| formula | case | functional | remark | result |
|---|---|---|---|---|
| amorphous indium gallium zinc oxide with an atomic ratio of In:Ga:Zn = 1:3:2 | In atom (neighbours O at 2.07, 2.07, 2.16, 2.18 and 2.26 Å; nearest metal Ga at 2.89 Å; 5.34 Å from the defect) at an O vacancy holding one H (charge 0; as H on metal; the missing O was bonded to 2 Ga and 1 Zn; nearest metals Ga at 2.0 Å, Zn at 2.0 Å, Ga at 2.1 Å, Ga at 3.4 Å and Zn at 3.9 Å) | LAK on r²SCAN geometries | a learned potential made the glass; this form is never the stable one in HSE06 | net s spin on the atom (in its PAW sphere) 0.002 electrons; net p spin on the atom (in its PAW sphere) 0.000 electrons; net d spin on the atom (in its PAW sphere) 0.000 electrons |
| amorphous oxide of Ga and Zn in the atomic ratio 1:2 | O atom (neighbours Zn at 1.93 Å (which has 2 O), Zn at 1.94 Å (4 O), Ga at 2.04 Å (4 O), Zn at 2.14 Å (4 O); 2.66 Å from the defect) at an O vacancy holding one H (charge 0; as H on metal; the missing O was bonded to 1 Ga and 3 Zn; nearest metals Ga at 2.0 Å, Zn at 2.0 Å, Zn at 2.5 Å, Zn at 2.5 Å and Zn at 2.8 Å) | HSE06 on r²SCAN geometries | a learned potential made the glass; this form is never the stable one in HSE06 | net s spin on the atom (in its PAW sphere) 0.003 electrons; net p spin on the atom (in its PAW sphere) 0.041 electrons |
| amorphous oxide of Ga and Zn in the atomic ratio 1:1 | Ga atom (neighbours O at 1.79, 1.85 and 1.87 Å; H at 1.64 Å; nearest metal Zn at 3.01 Å; 1.64 Å from the defect) at an O vacancy holding one H (charge 0; as H on metal; the missing O was bonded to 2 Ga and 1 Zn; nearest metals Ga at 1.7 Å, Ga at 1.9 Å, Zn at 2.3 Å, Zn at 3.0 Å and Zn at 3.3 Å) | r2SCAN | a learned potential made the glass; it may ionize in a larger cell; this form is never the stable one in HSE06 | net s spin on the atom (in its PAW sphere) 0.033 electrons; net p spin on the atom (in its PAW sphere) 0.046 electrons; net d spin on the atom (in its PAW sphere) 0.005 electrons |
| amorphous In-Ga oxide (In:Ga = 1:5) | Ga atom (neighbours O at 1.82, 1.86, 1.87 and 1.94 Å; nearest metal Ga at 2.99 Å; 4.05 Å from the defect) at an O vacancy holding one H (charge 0; as H on metal; the missing O was bonded to 3 Ga; nearest metals Ga at 2.1 Å, Ga at 2.3 Å, Ga at 2.5 Å, Ga at 3.2 Å and In at 3.4 Å) | HSE06 on r²SCAN geometries | a learned potential made the glass; this form is never the stable one in HSE06 | net s spin on the atom (in its PAW sphere) 0.013 electrons; net p spin on the atom (in its PAW sphere) 0.020 electrons; net d spin on the atom (in its PAW sphere) 0.011 electrons |
| amorphous oxide of Ga and Zn in the atomic ratio 2:1 | Zn atom (neighbours O at 1.99, 2.02 and 2.04 Å; H at 1.71 Å; nearest metal Zn at 2.90 Å; 1.71 Å from the defect) at an O vacancy with one H 3.0 Å away (charge 0; as H on metal; the missing O was bonded to 2 Ga and 2 Zn; the metals nearest to the vacant site are Ga at 1.9 Å, Zn at 2.1 Å, Ga at 2.1 Å, Zn at 3.2 Å and Ga at 3.2 Å) | LAK on r²SCAN geometries | a learned potential made the glass; this form is never the stable one in HSE06 | net s spin on the atom (in its PAW sphere) 0.010 electrons; net p spin on the atom (in its PAW sphere) 0.011 electrons; net d spin on the atom (in its PAW sphere) 0.005 electrons |
| amorphous InGaZnO4 of low density (4.75 g/cm³) | In atom (neighbours O at 2.00, 2.06, 2.12 and 2.13 Å; nearest metal In at 3.20 Å; 2.42 Å from the defect) at an O vacancy holding one H (charge 0; as H on metal; the missing O was bonded to 3 In; nearest metals In at 2.2 Å, In at 2.3 Å, In at 2.4 Å, Zn at 3.2 Å and In at 3.7 Å) | LAK on r²SCAN geometries | a learned potential made the glass; it may ionize in a larger cell; this form is never the stable one in HSE06 | net s spin on the atom (in its PAW sphere) -0.005 electrons; net p spin on the atom (in its PAW sphere) -0.008 electrons; net d spin on the atom (in its PAW sphere) 0.003 electrons |
| amorphous indium gallium zinc oxide with an atomic ratio of In:Ga:Zn = 4:2:3 | In atom (neighbours O at 2.00, 2.05, 2.07 and 2.08 Å; nearest metal Ga at 3.17 Å; 2.9 Å from the defect) at an O vacancy holding one H (charge 0; as H on metal; the missing O was bonded to 2 In and 1 Zn; nearest metals Zn at 1.9 Å, In at 1.9 Å, In at 2.9 Å, In at 2.9 Å and Ga at 3.2 Å) | r2SCAN | a learned potential made the glass; this form is never the stable one in HSE06 | net s spin on the atom (in its PAW sphere) -0.001 electrons; net p spin on the atom (in its PAW sphere) -0.001 electrons; net d spin on the atom (in its PAW sphere) 0.000 electrons |
| amorphous oxide of Ga and Zn in the atomic ratio 5:1 | Ga atom (neighbours O at 1.81, 1.84 and 1.86 Å; nearest metal Ga at 2.73 Å; 1.86 Å from the defect) with the most spin in its sphere at an O vacancy with one H 2.2 Å away (charge 0; as H on metal; the missing O was bonded to 2 Ga and 1 Zn; the metals nearest to the vacant site are Ga at 1.8 Å, Ga at 2.0 Å, Zn at 2.4 Å, Ga at 3.1 Å and Ga at 3.1 Å) | HSE06 on r²SCAN geometries | a learned potential made the glass; this form is never the stable one in HSE06 | net s spin on the atom (in its PAW sphere) 0.053 electrons; net p spin on the atom (in its PAW sphere) 0.094 electrons; net d spin on the atom (in its PAW sphere) 0.019 electrons |
| amorphous indium gallium zinc oxide with an atomic ratio of In:Ga:Zn = 4:1:1 | H atom (neighbours In at 1.86 Å (which has 5 O), In at 1.90 Å (5 O); nearest O at 2.35 and 2.46 Å) at an O vacancy with one H 4.0 Å away (charge 0; as H on metal; the missing O was bonded to 3 In and 1 Ga; the metals nearest to the vacant site are In at 1.8 Å, In at 1.9 Å, In at 2.5 Å, In at 3.3 Å and In at 3.4 Å) | HSE06 on r²SCAN geometries | a learned potential made the glass; it may ionize in a larger cell; this form is never the stable one in HSE06 | net s spin on the atom (in its PAW sphere) 0.004 electrons |
| amorphous indium gallium zinc oxide with an atomic ratio of In:Ga:Zn = 3:1:1 | In atom (neighbours O at 2.02, 2.03, 2.12, 2.15 and 2.44 Å; nearest metal In at 3.17 Å; 4.7 Å from the defect) at an O vacancy holding one H (charge 0; as H on metal; the missing O was bonded to 2 In and 2 Zn; nearest metals Zn at 1.8 Å, In at 2.1 Å, Zn at 2.5 Å, In at 2.5 Å and Zn at 3.7 Å) | HSE06 on r²SCAN geometries | a learned potential made the glass; it may ionize in a larger cell; this form is never the stable one in HSE06 | net s spin on the atom (in its PAW sphere) 0.004 electrons; net p spin on the atom (in its PAW sphere) 0.003 electrons; net d spin on the atom (in its PAW sphere) 0.001 electrons |
| amorphous oxide of In and Ga in the atomic ratio 1:1 | H atom (neighbours Ga at 1.55 Å (which has 3 O), In at 1.95 Å (6 O); nearest O at 2.33 and 2.38 Å) at an O vacancy with one H 3.1 Å away (charge 0; as H on metal; the missing O was bonded to 1 In and 2 Ga; the metals nearest to the vacant site are Ga at 1.9 Å, Ga at 2.2 Å, In at 2.2 Å, Ga at 2.6 Å and Ga at 3.5 Å) | LAK on r²SCAN geometries | a learned potential made the glass; it may ionize in a larger cell; this form is never the stable one in HSE06 | net s spin on the atom (in its PAW sphere) 0.002 electrons |
| amorphous oxide of In and Ga in the atomic ratio 1:2 | In atom (neighbours O at 2.09, 2.14, 2.14, 2.17 and 2.26 Å; nearest metal Ga at 3.07 Å; 6.3 Å from the defect) at an O vacancy holding one H (charge 0; as H on metal; the missing O was bonded to 2 In and 2 Ga; nearest metals Ga at 1.8 Å, In at 2.0 Å, In at 2.3 Å, Ga at 2.5 Å and Ga at 3.7 Å) | LAK on r²SCAN geometries | a learned potential made the glass; it may ionize in a larger cell; this form is never the stable one in HSE06 | net s spin on the atom (in its PAW sphere) 0.002 electrons; net p spin on the atom (in its PAW sphere) 0.000 electrons; net d spin on the atom (in its PAW sphere) 0.000 electrons |
| amorphous indium gallium zinc oxide with an atomic ratio of In:Ga:Zn = 1:4:1 | Ga atom (neighbours O at 1.86, 1.86, 1.88 and 1.90 Å; nearest metal Ga at 2.90 Å; 3.8 Å from the defect) at an O vacancy (charge +1; the missing O was bonded to 2 Ga and 1 Zn; nearest metals Ga at 1.7 Å, Zn at 1.7 Å, Ga at 2.9 Å, Ga at 3.1 Å and Ga at 3.3 Å) | LAK on r²SCAN geometries | a learned potential made the glass; this form is never the stable one in HSE06 | net s spin on the atom (in its PAW sphere) 0.002 electrons; net p spin on the atom (in its PAW sphere) 0.001 electrons; net d spin on the atom (in its PAW sphere) 0.001 electrons |
| amorphous oxide of Ga and Zn in the atomic ratio 1:5 | Zn atom (neighbours O at 1.89, 1.94 and 1.98 Å; nearest metal Zn at 2.65 Å; 1.91 Å from the defect) at an O vacancy holding one H (charge 0; as H on metal; the missing O was bonded to 4 Zn; nearest metals Zn at 1.9 Å, Zn at 2.0 Å, Zn at 2.1 Å, Zn at 2.4 Å and Zn at 3.6 Å) | r2SCAN | a learned potential made the glass; this form is never the stable one in HSE06 | net s spin on the atom (in its PAW sphere) 0.038 electrons; net p spin on the atom (in its PAW sphere) 0.048 electrons; net d spin on the atom (in its PAW sphere) 0.015 electrons |
| Ga$_2$O$_3$ (amorphous) | H atom (neighbours Ga at 1.55 Å (which has 4 O); nearest O at 2.52 and 2.56 Å) at an O vacancy with one H 3.0 Å away (charge 0; as H on metal; the missing O was bonded to 3 Ga; the metals nearest to the vacant site are Ga at 1.2 Å, Ga at 1.8 Å, Ga at 2.5 Å, Ga at 3.1 Å and Ga at 3.2 Å) | HSE06 on r²SCAN geometries | a learned potential made the glass; this form is never the stable one in HSE06 | net s spin on the atom (in its PAW sphere) 0.004 electrons |
| amorphous indium gallium zinc oxide with an atomic ratio of In:Ga:Zn = 2:3:1 | H atom (neighbours Ga at 1.62 Å (which has 3 O), Ga at 1.98 Å (4 O); nearest O at 2.58 and 2.62 Å) at an O vacancy holding one H (charge 0; as H on metal; the missing O was bonded to 1 In and 2 Ga; nearest metals Ga at 1.8 Å, Ga at 2.0 Å, In at 2.5 Å, In at 2.6 Å and Ga at 3.5 Å) | r2SCAN | a learned potential made the glass; it may ionize in a larger cell; this form is never the stable one in HSE06 | net s spin on the atom (in its PAW sphere) 0.004 electrons |
| amorphous In-Zn oxide (In:Zn = 2:1) | O atom (neighbours Zn at 1.92 Å (which has 4 O), In at 2.03 Å (3 O), In at 2.18 Å (5 O); 3.89 Å from the defect) at an O vacancy holding one H (charge 0; as H on metal; the missing O was bonded to 3 In; nearest metals In at 1.8 Å, In at 2.3 Å, In at 2.3 Å, Zn at 3.1 Å and In at 3.5 Å) | r2SCAN | a learned potential made the glass; it may ionize in a larger cell; this form is never the stable one in HSE06 | net s spin on the atom (in its PAW sphere) 0.003 electrons; net p spin on the atom (in its PAW sphere) 0.050 electrons |
| amorphous In-Ga-Zn oxide (In:Ga:Zn = 3:2:1) | O atom (neighbours Ga at 1.82 Å (which has 3 O), In at 2.15 Å (5 O), In at 2.20 Å (6 O); 3.65 Å from the defect) at an O vacancy holding one H (charge 0; as H on metal; the missing O was bonded to 1 In, 1 Ga and 2 Zn; nearest metals Zn at 1.9 Å, Ga at 1.9 Å, Zn at 2.4 Å, In at 2.4 Å and Ga at 2.6 Å) | HSE06 on r²SCAN geometries | a learned potential made the glass; this form is never the stable one in HSE06 | net s spin on the atom (in its PAW sphere) 0.003 electrons; net p spin on the atom (in its PAW sphere) 0.061 electrons |
| amorphous indium gallium zinc oxide with an atomic ratio of In:Ga:Zn = 1:3:6 | Ga atom (neighbours O at 1.87, 1.89, 1.95 and 2.00 Å; nearest metal Ga at 2.68 Å; 3.56 Å from the defect) at an O vacancy holding one H (charge 0; as H on metal; the missing O was bonded to 1 Ga and 3 Zn; nearest metals Zn at 1.5 Å, Ga at 2.0 Å, Zn at 2.5 Å, Ga at 3.1 Å and Zn at 3.1 Å) | LAK on r²SCAN geometries | a learned potential made the glass; this form is never the stable one in HSE06 | net s spin on the atom (in its PAW sphere) 0.017 electrons; net p spin on the atom (in its PAW sphere) 0.035 electrons; net d spin on the atom (in its PAW sphere) 0.017 electrons |
| amorphous indium gallium zinc oxide with an atomic ratio of In:Ga:Zn = 1:1:2 | H atom (neighbours Ga at 1.55 Å (which has 3 O), Zn at 2.01 Å (4 O); nearest O at 2.41 and 2.74 Å) at an O vacancy holding one H (charge 0; as H on metal; the missing O was bonded to 2 Ga and 1 Zn; nearest metals Ga at 1.5 Å, Zn at 2.0 Å, In at 3.0 Å, Zn at 3.2 Å and Zn at 3.3 Å) | LAK on r²SCAN geometries | a learned potential made the glass; this form is never the stable one in HSE06 | net s spin on the atom (in its PAW sphere) 0.004 electrons |